DFT results

Sr₂NiO₃Br [P4/nmm, #129] by PBEsol → DOS near EF (about ±0.4 eV) 0.364 states/eV per atom, spin polarisation in the vicinity of the Fermi level 17.52 %, Hill shear modulus 27.03 GPa, E_VRH 65.08 GPa, elastic stiffness constant C11 138.1 GPa, elastic stiffness constant C12 51.89 GPa
LuNi4Ga2Al [R-3m], -1% biaxial strain in the (10-10) plane by SG4 → DOS near EF (about ±0.2 eV) 0.491 states/eV per atom
AgAl₂S₄ [P4̄2m, #111], (001)-plane biaxial strain: +1% by HISS → atomic volume 22.2 Å^3/atom
TiNi₅ [Cmmm, #65], (001)-plane biaxial strain: -1.5% by r2SCAN → atomic volume 10.9 Å^3/atom
C₆H₄FNO [P2₁, #4] by rVV10 → formation energy per atom -0.19 eV per atom
beryllium oxide [P4₂/mnm, #136], uniaxially strained by -1% along [100] by GLLB-SC → electron effective mass m* 0.59 m0
Au₂SnSb [P4/mmm, #123], uniaxially strained by -1.6% along [110] by PBEsol → DOS near EF (about ±0.2 eV) 0.433 states/eV per atom, ⟨vF⟩ 11.68 10⁵ m/s, strain energy per atom 3.496 meV/atom, axial stress under uniaxial loading (tensile positive) -3.142 GPa
Fe2Si [P-3m1], spins alternating (11-20) planes by PBEsol+SOC (remark: doubtful: a label or description may not fit the structure that was computed) → max. atomic spin moment ms 2.525 μ_B, relative energy vs. the run started from ferromagnetic order 42.02 meV per Fe atom
Li2CaGeSe4 [I-42m] by mBEEF (remark: doubtful: it relaxed to a cell whose proportions differ from the given one's by over 8%) → formation energy per atom -1.20 eV per atom
BaPbHgO₂I₂ [Cm, #8] by MACE-MPA-0+D3(BJ) (machine-learned potential) → Hill shear modulus 13.98 GPa, E_VRH 36.83 GPa, Voigt-Reuss-Hill Poisson ratio ν_VRH 0.317, polycrystalline longitudinal sound velocity 2.705 km/s, vt (polycrystal) 1.400 km/s, θD from elastic constants 154.3 K
Fe₅Ni₆Si [C2/m, #12] by MACE-MPA-0 (machine-learned potential) → Hill shear modulus 79.77 GPa, E_VRH 208.1 GPa, Voigt-Reuss-Hill Poisson ratio ν_VRH 0.304, polycrystalline longitudinal sound velocity 5.922 km/s, vt (polycrystal) 3.141 km/s, θD from elastic constants 465.9 K
lead zirconate [R3̄, #148], uniaxially strained by +1% along [0001] by PBEsol (remark: doubtful: it relaxed to a cell whose proportions differ from the given one's by over 8%) → calculated energy gap 2.85 eV